DFT results

At the DFT-PBEsol level, In$_2$GaAl$_2$As$_5$ (R3m, #160) shows a lattice parameter along the a axis of 4.129 angstrom, a c lattice constant of 50.62 angstrom, a D$_{calc}$ of 4.851 g/cm³, an average nearest-neighbor distance of 2.487 angstrom and a smallest interatomic separation of 2.443 angstrom. At the DFT-PBEsol level, a substitutional Au impurity at the Co site in CoNi$_3$Al$_4$ (P4/mmm, #123) (1 in 4) shows a lattice parameter along the a axis of 2.874 angstrom, a c lattice constant of 11.54 angstrom, a mean dopant–neighbour distance over the 8 closest atoms of 2.587 angstrom and an atomic volume change ΔΩ/Ω$_0$ of 2.604 %. At the DFT-PBE level, a substitutional Se impurity at the S site in shandite-type Co$_3$Sn$_2$S$_2$ (1 in 8) shows a lattice parameter along the a axis of 5.393 angstrom, a c lattice constant of 13.25 angstrom, a mean dopant–neighbour distance over the 3 closest atoms of 2.290 angstrom and an atomic volume change ΔΩ/Ω$_0$ of 0.855 %. According to DFT-PBE, a substitutional Cl impurity at the S site (next to 3 Cd and 1 Zn) in CdZnSSe (P3m1, #156) (1 in 8) has a lattice parameter along the a axis of 4.126 angstrom, a c lattice constant of 13.72 angstrom, a mean dopant–neighbour distance over the 4 closest atoms of 2.726 angstrom and an atomic volume change ΔΩ/Ω$_0$ of 1.877 %. According to DFT-PBEsol, SnOS (P2$_1$3, #198) has a lattice parameter along the a axis of 5.728 angstrom, a D$_{calc}$ of 5.894 g/cm³, an average nearest-neighbor distance of 2.296 angstrom and a smallest interatomic separation of 2.115 angstrom. In experiments on SnOS (phase not stated), the density is 5.31 g/cm³ (experimental, not X-ray). At the DFT-PBE level, Cd substituting for Zn (site 3 of 6) in ZnS (Cm) (1 in 18) shows a lattice parameter along the a axis of 6.699 angstrom, a b of 3.867 angstrom, a c lattice constant of 19.11 angstrom, a mean dopant–neighbour distance over the 4 closest atoms of 2.526 angstrom and an atomic volume change ΔΩ/Ω$_0$ of 1.399 %. At the DFT-PBEsol level, B substituting for Si (site 2 of 6) in SiGe (P3m1) (1 in 18) shows a lattice parameter along the a axis of 3.891 angstrom, a c lattice constant of 19.12 angstrom, a mean dopant–neighbour distance over the 4 closest atoms of 2.104 angstrom and an atomic volume change ΔΩ/Ω$_0$ of -2.519 %. According to DFT-PBEsol, Ga4TeSeS2 (Pm, no. 6) has a lattice parameter along the a axis of 5.797 angstrom, a b of 3.814 angstrom, a D$_{calc}$ of 4.468 g/cm³ and an average bond length from Ga to its 4 closest atoms of 2.443 angstrom. At the rev-vdW-DF2 level, C (C2/m, #12) shows a lattice parameter along the a axis of 4.270 angstrom, a b of 2.465 angstrom and a c lattice constant of 6.995 angstrom. At the DFT-r2SCAN level, Nb substituting for V in TiVGe4 (F222) (1 in 6) shows a lattice parameter along the a axis of 4.950 angstrom, a b of 8.540 angstrom, a c lattice constant of 8.678 angstrom, a mean dopant–neighbour distance over the 10 closest atoms of 2.789 angstrom and an atomic volume change ΔΩ/Ω$_0$ of 1.024 %. According to DFT-PBEsol, a substitutional Si impurity at the Al site in In$_2$GaAlN$_4$ (P3m1, #156) (1 in 4) has a lattice parameter along the a axis of 3.323 angstrom, a c lattice constant of 11.01 angstrom, a mean dopant–neighbour distance over the 4 closest atoms of 1.839 angstrom and an atomic volume change ΔΩ/Ω$_0$ of 0.054 %. According to r2SCAN+rVV10, Pb$_2$Bi$_2$Te$_5$ (P-3m1, #164) has a lattice parameter along the a axis of 4.454 angstrom and a c lattice constant of 18.44 angstrom. When it is measured, a = 4.46, c = 17.5 Å (hexagonal).